Calculated properties

[ωB97M-V//r²SCAN+rVV10] SiMe3Cl adsorbed on α-cristobalite SiO2(101) with 4.9 Cl per nm², coverage 0.61 per nm², intact (remark: not checked against measurements): adsorption energy (negative if bound) = -0.40 eV
[GGA-PBEsol] cubic Co [Fm-3m], free-standing [110] NW (diameter 0.99 nm), 18 atoms/cell, 300 K, I ∥ wire axis (remark: not checked against measurements; a lower magnetic state may have been missed): ballistic conductance = 13.7 G₀, ballistic conductance per cross-sectional area = 1.39 ×10¹⁵ S/m², ratio to the bulk's ballistic conductance per area = 0.835, ratio to the bulk's conductivity (at the same constant relaxation time) = 0.879, share of the ballistic conductance in the majority spin channel = 44 %
[r²SCAN] Ru [P63/mmc], O-P pair (interstitial O and P on Ru's site), 96-site supercell, 1.67 Å apart, sharing no host neighbours, O beside 3 Ru (remark: not checked against measurements): binding energy (positive if they attract) = 1.391 eV
[ωB97M-V/SMD//B3LYP-D4 with no outer waters] aqueous-phase ligand substitution step [Fe(C2H3N3)(H2O)5]²⁺ + C2H3N3 ⇄ [Fe(C2H3N3)2(H2O)4]²⁺ + H2O, ligand, in any protonation state: 1,2,4-triazole (remark: this method missed its lab check; the method's mean absolute error on like measurements is 9.3 log units): log10 of the binding constant at 25 °C = -2.5, standard Gibbs energy of reaction at 25 °C = 14.3 kJ/mol
[DD-r²SCAN] sapphire (Al₂O₃), substitutional Bi impurity at the Al site, overall spin moment 0 μB when the defect charge is 0, 1 μB when it is -1 (remark: such barriers missed their lab check, and real ones can be far lower): Marcus capture barrier (electron capture at charge 0) = 0.02 eV
[HSE06 on r²SCAN geometries] an extra Rh atom in amorphous TeO2, charge +1, Fermi level at mid-gap, mean over cells' lowest sites (remark: not checked against measurements; a learned potential made the glass): solution energy (against a free Rh atom) = -3.83 eV
[HSE06 on r²SCAN geometries] amorphous In-Ga-O with In:Ga = 1:5, Ga atom (bonded to 4 O; 3.66 Å from the defect) at an O vacancy (charge +2; the missing O was bonded to 3 Ga; nearest metals Ga at 1.6 Å, Ga at 2.4 Å, Ga at 3.1 Å, In at 3.3 Å and Ga at 3.6 Å) (remark: such values missed their lab check; a learned potential made the glass; includes a lasting rearrangement of the glass; the sign means little, as η is near 1): quadrupole coupling C_Q of ⁷¹Ga = -14.4 MHz
[r²SCAN] ZnTe (F-43m) with Na on 3.12% of the Zn sites (5.6×10²⁰ cm⁻³), periodic array of neutral dopants, at the undoped r2SCAN+rVV10 lattice, no spin-orbit coupling (remark: not checked against measurements): number of free holes per dopant = 1
[optB88-vdW on rev-vdW-DF2 geometries] unmodified TiN (100) surface, ordered monolayer of the phosphonic acid C6H2F5O3P (R-PO(OH)2 → RPO3H* + ½ H2, R = pentafluorophenyl), 3.74 molecules per square nanometre, with 2 in the computational cell (remark: not checked against measurements; noisy by about 0.05 eV): work function of the uncoated surface = 3.20 eV
[transition-state theory on HSE06-D3(BJ) on r²SCAN+rVV10 geometries] one Br atom on free-standing graphene with a six-atom hole (one ring) whose 6 rim atoms are replaced by N (remark: not checked against measurements; rough, by a factor of ten or more; no tunnelling): log10 of the rate of crossing the barrier through the sheet in s⁻¹ (from where it lands, 25 °C) = -1.7, log10 of the rate of crossing the barrier through the sheet in s⁻¹ (from where it lands, 400 °C) = 6.0
[PW6B95-D3(BJ)//ωB97X-D3(BJ)] pre-reactive complex for the protonolysis reaction In(CH3)2Cl + HCl → In(CH3)Cl2 + CH4 in the gas phase, spin singlet (remark: not checked against measurements): enthalpy at 298 K relative to the separated reactants = -29.2 kJ/mol
[HSE06 on r²SCAN geometries] amorphous In-Ga-O with In:Ga = 1:2, Ga atom (bonded to 5 O; 2.36 Å from the defect) at an O vacancy holding two H (charge +2; as one H on metal and a hydroxyl; the missing O was bonded to 1 In and 2 Ga; nearest metals Ga at 1.9 Å, In at 2.2 Å, Ga at 2.5 Å, Ga at 2.8 Å and Ga at 3.6 Å) (remark: such values missed their lab check; a learned potential made the glass): quadrupole coupling C_Q of ⁷¹Ga = 11.8 MHz
[RPBE on r²SCAN geometries] cubic AuAl2 [Fm-3m], vacancy-mediated Sn diffusion, Al sublattice, paired with V_Al, rich limits at the elemental references or the onset of spontaneous vacancy formation, other compounds not considered (remark: the same calculation in r2SCAN missed its lab check; diffusion in real samples may be far faster): activation energy of diffusion with equilibrium vacancies (Au-rich) = 1.39 eV, activation energy of diffusion with equilibrium vacancies (Al-rich) = 2.01 eV
[HSE06 on r²SCAN geometries] amorphous 1:4:1 indium-gallium-zinc oxide, Ga atom (bonded to 4 O at 1.83 to 1.85 Å), no defects, quench #7 (remark: such values missed their lab check; a learned potential made the glass): quadrupole coupling C_Q of ⁷¹Ga = 16.6 MHz
[PBEsol ΔSCF on HSE06 geometries] Hf0.5Zr0.5O2/SiO2/Si(001), Zr atom (bonded to 6 O at 1.98 to 2.21 Å; 4.4 Å from the defect's centre; 4.9 Å into the amorphous Hf0.5Zr0.5O2 from the SiO2/Hf0.5Zr0.5O2 interface nearest the channel's upper face) at interstitial H (charge +1; 4.9 Å into the amorphous Hf0.5Zr0.5O2 from the SiO2/Hf0.5Zr0.5O2 interface nearest the channel's upper face) in a stack (remark: atoms' shifts narrowly missed their lab check; one small model of the interface; a final state kept from drawing electrons into an empty level): core-level Zr 3d binding-energy shift (relative to the mean line inside the amorphous Hf0.5Zr0.5O2 without the defect) = -0.02 eV, initial-state part of the Zr 3d shift (relative to the mean line inside the amorphous Hf0.5Zr0.5O2 without the defect) = 0.03 eV, final-state (screening) part of the Zr 3d shift (relative to the mean line inside the amorphous Hf0.5Zr0.5O2 without the defect) = -0.05 eV
[optB88-vdW//rev-vdW-DF2] elementary step MoBr4* → MoBr3* + Br* on O-covered Mo(110) with 10.7 preadsorbed O atoms per nm², lateral cell area: 1.12 nm² (remark: the same calculation in rev-vdW-DF2 missed its lab check on clean surfaces' barriers; the layer has a lower arrangement that the search missed; the layer rearranges into a higher form than its reference, and a lower one may exist; the clean surface's value is doubtful): energy of the transition state less that on the clean surface, both relative to the gas = 3.36 eV
[r²SCAN+rVV10] HfO2 + 6.25 at.% Lu (cation basis), orthorhombic Pbca, antipolar, with 1.56% of O sites empty to balance the dopant charge, epitaxially strained to the (111) plane of the polar phase at +2% biaxial strain, in its own lowest-energy orientation, single Hf30Lu2O63 SQS: mean Bader charge of Lu = 2.21 e, mean Bader charge of Hf = 2.73 e, mean Bader charge of O = -1.37 e
[r²SCAN] cubic HfC [Fm-3m], vacancy-mediated Sb diffusion, substituting for Hf, as a complex with a vacant Hf site: Bader charge of Sb (in the lowest state) = 0.77 e, magnetic moment of Sb (in the lowest state) = 0 μB, relaxation volume (in the lowest state) = -1.3 Å³, shortest Sb-C distance (in the lowest state) = 2.31 Å
[r²SCAN ΔSCF on r²SCAN+rVV10 geometries] bare C54-TiSi2(001), surface Ti atom (bonded to 8 Si, and to Cl and Mo of the adsorbate; 0.1 Å above the adsorbate-free surface's top heavy atom) beside reacted MoOCl4 (split into Cl2Mo (on Si and Ti), O (on Si and Ti) and 2 × Cl (on Ti)), coverage 0.64 per nm² (remark: its lab check passed, but had no case like this; the thin slab distorts; the surface is metastable, as it has a lower form; its calibration, in a metal, may not carry over; other products may be lower): core-level Ti 2p3/2 binding energy (from the Fermi level, calibrated to one measured line) = 454.05 eV
[r²SCAN] m-HfO2, Ba_{Hf}–Cu_{i}, in the q = -1 charge state (remark: such values missed their lab check, which had only other elements): initial-state Hf 4f binding-energy shift from the perfect crystal (one atom 2.7 Å from the defect's centre) = -0.34 eV, initial-state Hf 4f binding-energy shift from the perfect crystal (one atom 2.8 Å from the defect's centre) = -0.24 eV, initial-state Hf 4f binding-energy shift from the perfect crystal (one atom 3.1 Å from the defect's centre) = -0.45 eV
[LC-ωPBE-D3(BJ)/SMD//B3LYP-D4 with no outer waters] uptake of SO4²⁻ by [Ag(SO4)(H2O)3]⁻ in aqueous solution, yielding [Ag(SO4)2]³⁻ + 3 H2O, ligand, in any protonation state: sulfate (remark: the same calculation in ωB97M-V/SMD missed its lab check; the method's mean absolute error on like measurements is 10.4 log units; a structure keeps a stray imaginary mode): log10 of the binding constant at 25 °C = 3.8
[DD-PBE0 on HSE06 geometries] HfZrO4 [Pc], Al on Hf's site next to F on O's site, polar orthorhombic phase, Hf and Zr in alternate (001) planes, charge -1, spin 1/2, on the O site with 2 Hf and 1 Zr at a mean 2.11 Å, about C1 symmetry, nucleus: Al with 5 O at 1.89 to 2.00 Å and 1 F at 1.93 Å, part of the defect, 4.05 Å from the atom with the most spin: quadrupole coupling eQVzz/h of ²⁷Al = 4.54 MHz, net spin on the atom (in its Voronoi cell) = 0.000 electrons
[DD-PBE0 on HSE06 geometries] B4 ZnO, substitutional vanadium on the Zn site, charge +1, spin 1, about C3v symmetry, nucleus: O with 4 Zn at 1.96 to 1.98 Å, 3.8 Å from the atom with the most spin, mean of 6 alike: isotropic ¹⁷O hyperfine coupling a = -0.21 MHz, axial ¹⁷O hyperfine coupling b (A∥ = a + 2b) = -0.18 MHz, quadrupole coupling eQVzz/h of ¹⁷O = -0.13 MHz, net spin on the atom (in its Voronoi cell) = 0.000 electrons
[binary-encounter-Bethe (BEB) theory on G0W0 levels//ωB97X-D3(BJ)] gaseous NbMe3, name: trimethylniobium (remark: not checked against measurements): total electron-impact ionization cross section at 8 eV = 0.209 Å², total electron-impact ionization cross section at 10 eV = 0.844 Å², total electron-impact ionization cross section at 12 eV = 2.05 Å², total electron-impact ionization cross section at 15 eV = 4.26 Å², total electron-impact ionization cross section at 20 eV = 8.20 Å², total electron-impact ionization cross section at 30 eV = 13.2 Å²